{"compound": "Si(100)-2×1 surface with one NH₂ and one H per dimer and all NH₂ groups aligned on one side of the row", "system": "reaction N-H* + AlMe2(OiPr) → N-AlMe(OiPr)* + CH4 (first ligand exchange), lateral cell size 1.18 nm²", "method": "HSE06-D3(BJ)//r2SCAN+rVV10 with a CCSD(T) cluster correction", "remark": "r2SCAN+rVV10 missed its lab check on barriers", "energy barrier relative to the adsorbed reactants [eV]": 1.34, "transition state energy ETS referenced to the non-interacting reactants [eV]": -0.32, "reverse activation energy relative to the adsorbed products [eV]": 1.38}
{"compound": "e + SiH(SH) → SH + SiH+ + 2e (dissociative ionization, gas phase)", "method": "CCSD(T)//ωB97X-D3(BJ)", "remark": "not checked against measurements", "thermochemical threshold Eth(0 K) [eV]": 11.69}
{"compound": "hydrogen at the Σ11 [1-10](332) symmetrical tilt grain boundary in body-centered cubic molybdenum", "system": "solute coverage of 1.07 nm⁻²", "method": "RPBE", "remark": "the same calculation in r2SCAN missed its lab check", "E_seg at the most stable site (reference: most stable site in bulk Mo, negative = bound) [eV]": -0.77}
{"compound": "alpha-alumina", "space_group": "R-3c", "system": "As interstitial defect (Asᵢ), Δμi = 0 for all elements, relative to the elemental phases", "method": "hybrid DFT (HSE06)", "remark": "a lower state may be missing; the guest may have taken a host atom's site; not checked against measurements", "energy of formation for net charge -3 with the electron chemical potential at the VBM [eV]": 29.61}
{"compound": "anatase TiO2", "space_group": "I41/amd", "system": "Bi on Ti's site, in its lowest form at each charge", "method": "DD-r2SCAN", "remark": "not checked against measurements", "lowest eigenvalue of the elastic dipole tensor in charge state -1, with the Fermi level at the VBM (positive for lattice expansion) [eV]": 24.5, "middle principal elastic dipole moment at charge -1, Fermi level at VBM (sign convention: positive expands the crystal) [eV]": 28.1, "highest principal component of the elastic dipole tensor, P_max (charge state -1, Fermi level at the valence band maximum, positive for expansion of the host) [eV]": 28.1}
{"compound": "a-Ga-Zn-O (cation ratio Ga:Zn = 1:2)", "system": "O atom (bonded to 2 Ga and 2 Zn at 1.88 to 2.09 Å), quenched structure 2, no defects", "method": "HSE06 on r2SCAN geometries", "remark": "such values missed their lab check; a learned potential made the glass", "C_Q(¹⁷O) [MHz]": -1.92}
{"compound": "SiH₂Cl₂ on unpassivated NiAl(110)", "system": "coverage 1.08 × 10¹⁴ cm⁻², molecular state", "method": "r2SCAN+rVV10", "remark": "partly dissociated, with a bond stretched by over 18%", "surface distortion energy [eV]": 0.51, "deformation energy of the adsorbate [eV]": 2.18, "interaction energy between the distorted adsorbate and distorted surface [eV]": -4.00, "E_ads,nl (nonlocal dispersion part of the adsorption energy) [eV]": -0.36, "ΔE_ZPE on adsorption [eV]": -0.06, "maximum harmonic frequency of the adsorbate [cm⁻¹]": 1766}
{"compound": "Fe", "space_group": "Im-3m", "system": "in shear on (001) along [100], other stresses relaxed", "method": "DFT (PBEsol)", "cell magnetic moment M_tot (1 atoms, 17.5% shear strain) [μB]": 2.22, "cell magnetic moment M_tot (1 atoms, 18.4% shear strain) [μB]": 2.23, "cell magnetic moment M_tot (1 atoms, 18.8% shear strain) [μB]": 2.23, "cell magnetic moment M_tot (1 atoms, 19.2% shear strain) [μB]": 2.24}
{"compound": "InP (indium phosphide)", "system": "substitutional Si on the P site (SiP), q = -1, defect density 1×10²⁰ cm⁻³, without phonon-carrier scattering", "method": "PBEsol (partly with r2SCAN force constants) + T-matrix and Boltzmann transport", "remark": "the same calculation in r2SCAN missed its lab check on dopants that give free carriers; the change in the bonds probably reaches beyond the atoms calculated", "average phonon-defect scattering rate at 0.5 THz due to the mass difference only [ns⁻¹]": 3.7e-05, "average phonon-defect scattering rate at 1 THz due to the mass difference only [ns⁻¹]": 0.00081, "average phonon-defect scattering rate at 1.5 THz due to the mass difference only [ns⁻¹]": 0.0089, "average phonon-defect scattering rate at 2 THz due to the mass difference only [ns⁻¹]": 0.030, "average phonon-defect scattering rate at 3 THz due to the mass difference only [ns⁻¹]": 0.0038}
{"compound": "wurtzite GaN with Sc on 50% of the cation sites", "system": "(0001) film at +2% biaxial strain, one quasi-random Ga24Sc24N48 cell, uniform polarization reversal through the layered hexagonal structure", "method": "r2SCAN+rVV10", "remark": "this method missed its lab check; real films switch at far lower fields", "theoretical intrinsic coercivity from the steepest slope of the polarization-reversal path, forward [MV/cm]": 10.4, "Ec,int from the path's maximum slope, backward direction [MV/cm]": 10.2}
{"compound": "gas-phase DI channel e⁻ + Si(CF₃)Cl₃ → 2e⁻ + Si(CF₃)Cl₂⁺ + Cl", "method": "r2SCAN-D4//ωB97X-D3(BJ)", "remark": "not checked against measurements", "thermochemical threshold Eth(0 K) [eV]": 12.92}
{"compound": "gaseous Sb(SiH3)⁺", "system": "doublet, cation of: (silyl)antimony", "method": "ωB97X-D3(BJ)", "ZPVE [eV]": 0.652, "lowest harmonic frequency [cm⁻¹]": 222, "highest harmonic frequency ω_max [cm⁻¹]": 2319}
{"compound": "NH₂ adsorbed on the bare (111) facet of Pt", "system": "coverage 0.94 × 10¹⁴ cm⁻², molecular state", "method": "vdW-DF2", "shortest bond from adsorbate N to surface Pt [Å]": 2.13}
{"compound": "an O vacancy in a stack of amorphous Al2O3 between Ru(0001) electrodes", "system": "2.2 Å from the electrode's outer plane at interface 2, at a site bonded to 2 Al + 1 Ru, 10.5×10¹³ per cm²", "method": "LAK", "remark": "one site in one model", "defect-induced gain in Bader electrons of the electrode": 1.39}
{"compound": "gas-phase ion-pair dissociation e⁻ + P₂H₄ → PH₂PH⁺ + H⁻ + e⁻", "system": "parent molecule: diphosphane", "method": "CCSD(T)//ωB97X-D3(BJ)", "remark": "not checked against measurements", "thermochemical threshold Eth(0 K) [eV]": 10.46}
{"compound": "organosilicate glass (SiCOH) with 25% of its bridges as Si-CH₂-Si (Si₃₂C₁₆O₄₈H₃₂ model)", "system": "reaction Si-C + HCl → Si-Cl + H-C of one molecule with one Si-C bond, min. found across such bonds", "method": "PBE0-D3(BJ) on r2SCAN+rVV10 geometries", "remark": "the same calculation in r2SCAN+rVV10 missed its lab check on reaction energies; the glass is a bond-switching model", "energy change on reaction, starting from the free gas and the gas-free glass (negative when favoured) [eV]": -1.11}
{"compound": "polar orthorhombic HfO₂ with Zr substituting for 50% of the cations", "system": "no applied stress, one quasirandom Hf₁₆Zr₁₆O₆₄ supercell, single-domain homogeneous reversal, Pbcm-mediated, O crossing from one side of the cation planes to the other", "method": "HSE06 on r2SCAN+rVV10 geometries", "calculated band-gap energy (at the transition state) [eV]": 5.67}
{"compound": "gas-phase reaction ZnH(NMe2) → Zn + HNMe2", "method": "transition-state theory on ωB97M(2)//PBE0-D3(BJ)", "remark": "not checked against measurements", "base-10 logarithm of the high-pressure limiting rate constant (in s⁻¹) at 200 °C": -14.8, "base-10 logarithm of the high-pressure limiting rate constant (in s⁻¹) at 300 °C": -9.9, "base-10 logarithm of the high-pressure limiting rate constant (in s⁻¹) at 400 °C": -6.4}
{"compound": "bare TiN(100) slab", "system": "reaction [C4H9S]* + Ru(EtCp)2 → EtCp* + [C4H9S]Ru(EtCp) (Ru(EtCp)2 = bis(ethylcyclopentadienyl)ruthenium) at a full inhibitor layer of butanethiol (bound by BuSH → C4H9S* + ½ H2; 5.6 per nm²), slab cell with a surface area of 1.78 nm²", "method": "rev-vdW-DF2//r2SCAN+rVV10", "remark": "not checked against measurements; from a constrained structure, not a true saddle; its electronic state is in doubt; the reference layer relaxed to a lower form", "activation energy from the adsorbed state [eV]": 8.01}
{"compound": "CH₃NH₂ on Al-terminated θ-CuAl₂(001)", "method": "rev-vdW-DF2", "remark": "this method missed its lab check", "binding energy to the surface (negative if bound) [eV]": -1.12, "formation energy w.r.t. CH₄(g) + NH₃(g) + H₂(g) [eV]": -0.09}
{"compound": "O-site F dopant in amorphous InGaZnO (In/Ga/Zn = 2/1/3)", "system": "site: O, original bonds: O–Zn 1.85 Å, O–Zn 2.10 Å, O–In 2.15 Å", "method": "DFT (r2SCAN)", "remark": "a learned potential made the glass; not checked against measurements; one site in one model", "reaction energy for filling the oxygen vacancy with ½F₂ (charge state 0 → +1, Fermi level at the CBM, negative if favorable) [eV]": -4.82, "reaction energy for filling the oxygen vacancy with ½F₂ (charge state +2 → +1, Fermi level at the CBM, negative if favorable) [eV]": -4.34}
{"compound": "wurtzite ZnO with Mg on 50% of the cation sites", "system": "(0001) film at +1% biaxial strain, one quasi-random Zn24Mg24O48 cell", "method": "HSE06 on r2SCAN+rVV10 geometries", "remark": "this method missed its lab check", "calculated band-gap energy (counting any defect levels) [eV]": 3.67}
{"compound": "bare tungsten(110)", "system": "MoOCl4 adsorbed on a full inhibitor layer of 3-hexyne (bound by hexyne → C6H9* + ½ H2; 3.4 per nm²), less one molecule per cell,, slab cell with a surface area of 1.48 nm²", "method": "r2SCAN+rVV10", "closest approach of the molecule's Cl to any surface W atom [Å]": 2.57, "elevation of the precursor's Mo above the highest non-hydrogen atom of the undisturbed layer [Å]": -0.1, "total Bader charge of the adsorbed molecule [e]": -1.09}
{"compound": "CH₃CH(CH₃)OH on the Si-terminated (021) facet of TiSi₂ in the C49 structure (axis convention a < c < b)", "method": "detailed balance with unit sticking on rev-vdW-DF2", "remark": "this method missed its lab check on binding energies", "log10 k_des (s⁻¹) at 200 °C": 10.2, "log10 k_des (s⁻¹) at 300 °C": 11.2, "log10 k_des (s⁻¹) at 400 °C": 11.9}